Computed values

compound	space group	system	method	remark	result
N2O adsorbed on hydroxylated monoclinic HfO2(001), with 7.6 bridging OH per nm²	-	coverage 0.95 per nm², intact	r2SCAN+rVV10	-	adsorbate net charge from Bader analysis 0.00 e; vacuum level shift upon adsorption -0.30 eV
amorphous In-Zn mixed oxide with a molar In-to-Zn ratio of 1:1	-	O atom (bonded to 2 In and 1 Zn; to 3 In and 1 Zn without the defect; 3.99 Å from the defect) at an O vacancy (charge +2; the missing O was bonded to 3 In and 1 Zn; nearest metals Zn at 1.8 Å, In at 2.5 Å, In at 2.7 Å, In at 2.7 Å and Zn at 3.0 Å)	LAK on r2SCAN geometries	such values missed their lab check; a learned potential made the glass; includes a lasting rearrangement of the glass	¹⁷O C_Q 4.80 MHz
near-interface interstitial O atom in the Al$_2$O$_3$-on-Al$_{0.25}$Ga$_{0.75}$N(0001) stack	-	5.9 Å into the Al0.25Ga0.75N from interface 1, the Ga face, (0001), of Al0.25Ga0.75N against Al2O3, bonded to 1 Al + 3 Ga at charge +2, bonded to 1 Al + 2 Ga at charge -2	HISS	one site in one model; its depth differs with its charge; the same calculation in HSE06 missed its lab check	effective U for charge state -1 -1.00 eV
aqueous Si-N scission with H$_3$PO$_4$ as the etching species (SiF$_3$-NHCH$_3$ cluster for SiCN)	-	3 additional explicit water molecules, 1 M etchant, associative mechanism	LC-ωPBE-D3(BJ)/SMD//B3LYP-D4	this method missed its lab check	ΔG for forming the fourth intermediate, an adduct, from the isolated reactants at 25 °C -68.3 kJ mol⁻¹; Gibbs free energy of the fifth transition state (Si–N bond cleavage) relative to the separated reactants at 25 °C 0.4 kJ mol⁻¹; product-complex free energy at 25 °C, referenced to the free reactants -94.2 kJ mol⁻¹
amorphous In-Ga oxide (In:Ga = 1:5)	-	O atom (bonded to 2 In and 2 Ga at 1.93 to 2.24 Å), defect-free, quenched sample 8	r2SCAN with semicore states	such values missed their lab check; a learned potential made the glass	¹⁷O C_Q -1.94 MHz
reaction NiCp(NO)* → Ni(NO)* + (Cp)* on Ni-terminated δ-Ni2Si(100) (axes b < a < c) precovered with 13.4 Si per nm²	-	in-plane cell area 1.05 nm²	harmonic transition-state theory on RPBE//rev-vdW-DF2	an adsorbed state may be short-lived; the barrier may be too high, as the path starts above the reactants' lowest state; the surface itself rearranges; DFT didn't follow the whole path; may be too fast, as any rise to the separated fragments isn't counted	log10 k$_{fwd}$ (s⁻¹) at 200 °C -0.1; log10 k$_{fwd}$ (s⁻¹) at 300 °C 2.2; log10 k$_{fwd}$ (s⁻¹) at 400 °C 3.9
near-interface oxygen vacancy in a-HfO$_2$/a-In$_2$O$_3$	-	4.1 Å from interface 1 in a-HfO$_2$, coordinated by 4 Hf	HSE06	one site in one model; the defect moves or rebonds away from this site	net magnetic moment (spin only) in charge state +2 0.00 Bohr magnetons; shortest Hf-Hf distance across the vacancy in charge state +2 3.32 Å
gallium mononitride	-	defect pair of a substitutional B impurity at the Ga site and a substitutional Ca impurity at the Ga site, total spin moment of 2 μB in the +1 charge state and 1 μB in the 0 charge state	HISS	the same atoms are lower as another defect; such values missed their lab check	relaxation energy in charge state +1, from the equilibrium geometry of charge state 0 0.68 eV; Huang–Rhys factor in charge state +1, starting from the geometry of charge state 0 17; effective phonon frequency ħΩ for charge state +1 in the +1/0 configuration coordinate diagram 34 meV; relaxation energy in charge state 0, from the equilibrium geometry of charge state +1 0.76 eV; Huang–Rhys factor in charge state 0, starting from the geometry of charge state +1 18; effective phonon frequency ħΩ for charge state 0 in the +1/0 configuration coordinate diagram 37 meV
interstitial H in a non-crystalline Ga-Sn-Zn mixed oxide (Ga:Sn:Zn = 1:2:4 by moles of metal)	-	E$_F$ at the CBM, referenced to ½H$_2$	HSE06	a learned potential made the glass; not checked against measurements	formation energy standard deviation among defect sites, charge +1 0.21 eV; formation energy standard deviation among defect sites, charge -1 0.37 eV; site-to-site standard deviation of the defect formation energy (q = -1, hydride only for q = -1) 0.32 eV
Cu(acac) adsorbed on Al/Cu-terminated η2-CuAl(001) (axes b < c < a)	-	acac: acetylacetonate	rev-vdW-DF2	-	q$_{ads}$ (Bader) -2.15 e; work function change upon adsorption at one adsorbate per 1.23 nm² -0.04 eV; largest harmonic frequency of the adsorbed species 3051 cm⁻¹
an extra F atom in amorphous Ta2N	-	mean over cells, most stable site half filled in equilibrium with ideal F2 gas	r2SCAN	not checked against measurements; a cell of the glass isn't fully settled; a most stable site has a host atom moved to another place, and a lower one may have been missed; a site's energy may be too low, if the glass itself settled; a learned potential made the glass	common logarithm of the gas pressure p (bar) at 25 °C -126.0; common logarithm of the gas pressure p (bar) at 100 °C -98.9; common logarithm of the gas pressure p (bar) at 400 °C -51.2
trinickel aluminide	Pm$\bar{3}$m	I at a vacancy trap on the Al sublattice	PBEsol on rescaled r2SCAN geometries	not checked against measurements; run without spin, though r2SCAN would give the crystal moments; the lowest interstitial has a host atom off its site, which may take a high barrier to reach; in the undisturbed crystal it would dissolve less, bind to vacancies much more strongly and perhaps move faster; the small cell strains the interstitial, raising its energy	base-10 logarithm of the number of vacancies per host atom needed to bind half of the iodine atoms at 100 °C -89.6; base-10 logarithm of the number of vacancies per host atom needed to bind half of the iodine atoms at 400 °C -49.1; base-10 logarithm of the number of vacancies per host atom needed to bind half of the iodine atoms at 800 °C -30.3